{"compound": "Sn₃GeO₈", "space_group": "No. 47", "system": "V(Sn) (q = 0) center (site 1 of 3), 24 atoms/cell", "method": "r2SCAN", "average displacement of first-nearest-neighbor atoms away from the defect site [angstrom]": 0.075, "maximum displacement of a host atom from its unrelaxed position [angstrom]": 0.115}